Q: What does DFT (r2SCAN) give for cubic Ti-Cu-Pd compound Ti6CuPd in Pm-3, no. 200?
A: The density is 6.042 g/cm³, the mean distance to the nearest neighbour is 2.560 Å, the lattice constant a is 5.009 Å and the mean distance from the Cu site to its 12 nearest neighbours is 2.795 Å.